First-principles data

amorphous Al2O3 on amorphous InGa3Zn2O8, interstitial O (charge -2; 2.8 Å into the amorphous Al2O3 from the interface; nearest its centre are O at 0.0 Å, Al at 1.8 Å and Al at 1.9 Å) in a stack by PBEsol on HSE06 geometries (remark: atoms' shifts narrowly missed their lab check; one small model of the interface; includes a wider rearrangement of the stack) -> initial-state O 1s binding-energy shift caused by the defect (one atom 3.5 Å from the defect's centre) -0.31 eV, initial-state O 1s binding-energy shift caused by the defect (one atom 3.6 Å from the defect's centre) -0.33 eV, initial-state O 1s binding-energy shift caused by the defect (one atom 3.7 Å from the defect's centre) -0.92 eV
SiO2 on the {0001} faces of 4H-SiC, O vacancy (charge 0; 4.3 Å into the amorphous SiO2 from the interface at the C face (000-1) of 4H-SiC; nearest its centre are Si at 1.3 Å, Si at 1.3 Å and O at 2.3 Å) in a stack by PBEsol on HSE06 geometries (remark: atoms' shifts narrowly missed their lab check; one small model of the interface) -> initial-state O 1s binding-energy shift caused by the defect (mean over 2 atoms 2.6 Å from the defect's centre, the lower in value of 2 sorts there) -0.07 eV, initial-state O 1s binding-energy shift caused by the defect (one atom 2.6 Å from the defect's centre, the higher in value of 2 sorts there) 0.23 eV, initial-state O 1s binding-energy shift caused by the defect (one atom 3.2 Å from the defect's centre) 0.07 eV, initial-state Si 2p binding-energy shift caused by the defect (mean over 2 atoms 3.5 Å from the defect's centre, the lower in value of 2 sorts there) -0.03 eV, initial-state Si 2p binding-energy shift caused by the defect (one atom 3.5 Å from the defect's centre, the higher in value of 2 sorts there) 0.09 eV, initial-state O 1s binding-energy shift caused by the defect (one atom 3.7 Å from the defect's centre) -0.11 eV
amorphous ZrO2 film with TiN(001) top and bottom electrodes and 5.2 × 10¹⁴ cm⁻² of extra oxygen, O vacancy (4.1 Å into the amorphous ZrO2 from the electrode's outer plane; nearest its centre are O at 1.4 Å, Zr at 1.7 Å and O at 1.9 Å) in a stack by PBEsol on r2SCAN geometries (remark: atoms' shifts narrowly missed their lab check; one small model of the interface; includes a wider rearrangement of the stack; atoms move off their sites; a lower structure may be missing) -> initial-state O 1s binding-energy shift caused by the defect (one atom 3.3 Å from the defect's centre) 0.14 eV, initial-state Zr 3d binding-energy shift caused by the defect (one atom 3.5 Å from the defect's centre) -0.04 eV, initial-state O 1s binding-energy shift caused by the defect (one atom 3.5 Å from the defect's centre) -0.10 eV, initial-state Zr 3d binding-energy shift caused by the defect (one atom 3.7 Å from the defect's centre, the lower in value of 2 sorts there) 0.11 eV, initial-state Zr 3d binding-energy shift caused by the defect (one atom 3.7 Å from the defect's centre, the higher in value of 2 sorts there) 0.37 eV
atomistic model 2 of the all-amorphous SiO2-on-InGaZnO4 stack, Ga vacancy with added H (charge +2; spin moment 2 μB; 2.2 Å into the amorphous InGaZnO4 from the interface; nearest its centre are H at 0.4 Å, O at 1.3 Å and O at 1.8 Å) in a stack by PBEsol on HSE06 geometries (remark: atoms' shifts narrowly missed their lab check; one small model of the interface; includes a wider rearrangement of the stack; atoms move off their sites) -> initial-state O 1s binding-energy shift caused by the defect (one atom 1.3 Å from the defect's centre) 1.01 eV, initial-state O 1s binding-energy shift caused by the defect (one atom 1.8 Å from the defect's centre) -0.27 eV, initial-state O 1s binding-energy shift caused by the defect (one atom 2.4 Å from the defect's centre) 4.76 eV, initial-state In 3d binding-energy shift caused by the defect (one atom 2.8 Å from the defect's centre) 0.97 eV, initial-state O 1s binding-energy shift caused by the defect (one atom 2.9 Å from the defect's centre, the lower in value of 2 sorts there) 2.09 eV, initial-state O 1s binding-energy shift caused by the defect (one atom 2.9 Å from the defect's centre, the higher in value of 2 sorts there) 5.08 eV
(100)-oriented orthorhombic Hf0.5Zr0.5O2 on amorphous SiO2, O vacancy with added 2 F (charge +1; spin moment 1 μB; at the interface; nearest its centre are F at 1.0 Å, Hf at 1.5 Å and F at 1.6 Å) in a stack by PBEsol on HSE06 geometries (remark: atoms' shifts narrowly missed their lab check; one small model of the interface; the alloy is an ordered stand-in) -> initial-state O 1s binding-energy shift caused by the defect (one atom 2.9 Å from the defect's centre) 0.30 eV, initial-state Zr 3d binding-energy shift caused by the defect (one atom 3.0 Å from the defect's centre) 0.24 eV, initial-state O 1s binding-energy shift caused by the defect (one atom 3.1 Å from the defect's centre) 0.02 eV, initial-state Si 2p binding-energy shift caused by the defect (one atom 3.2 Å from the defect's centre) 0.11 eV, initial-state O 1s binding-energy shift caused by the defect (one atom 3.2 Å from the defect's centre) 0.06 eV, initial-state O 1s binding-energy shift caused by the defect (one atom 3.3 Å from the defect's centre) 1.18 eV
nitrided GeO2/Ge(001), Ge dangling bond (backed by three O) with P in place of the Ge (charge 0; 5.1 Å into the amorphous GeO2 from the interface; nearest its centre are P at 0.0 Å, O at 1.6 Å and O at 1.6 Å) in a stack by PBEsol on HSE06 geometries (remark: atoms' shifts narrowly missed their lab check; one small model of the interface) -> initial-state O 1s binding-energy shift caused by the defect (one atom 3.3 Å from the defect's centre, the higher in value of 2 sorts there) 0.03 eV, initial-state O 1s binding-energy shift caused by the defect (one atom 3.6 Å from the defect's centre) 0.02 eV, initial-state O 1s binding-energy shift caused by the defect (one atom 3.7 Å from the defect's centre) 0.04 eV, initial-state O 1s binding-energy shift caused by the defect (one atom 3.8 Å from the defect's centre) -0.04 eV, initial-state O 1s binding-energy shift caused by the defect (one atom 3.9 Å from the defect's centre) 0.04 eV, initial-state Ge 2p binding-energy shift caused by the defect (one atom 4.0 Å from the defect's centre) -0.03 eV
amorphous SiO2 capped with amorphous Al2O3, interstitial H (charge -1; 2.2 Å into the amorphous Al2O3 from the interface; nearest its centre are H at 0.0 Å, Al at 1.7 Å and Al at 1.9 Å) in a stack by PBEsol on HSE06 geometries (remark: atoms' shifts narrowly missed their lab check; one small model of the interface; includes a wider rearrangement of the stack) -> initial-state O 1s binding-energy shift caused by the defect (one atom 3.4 Å from the defect's centre, the higher in value of 2 sorts there) -0.29 eV
SiO2 on strained Si0.5Ge0.5(001) lattice-matched in plane to Si, interstitial H (charge -1; 3.3 Å into the Si0.5Ge0.5 from the interface; nearest its centre are H at 0.0 Å, Si at 1.7 Å and Si at 2.3 Å) in a stack by PBEsol on HSE06 geometries (remark: atoms' shifts narrowly missed their lab check; one small model of the interface; the alloy is an ordered stand-in) -> initial-state O 1s binding-energy shift caused by the defect (one atom 3.9 Å from the defect's centre) -0.39 eV, initial-state Si 2p binding-energy shift caused by the defect (mean over 3 atoms 4.3 Å from the defect's centre) -0.30 eV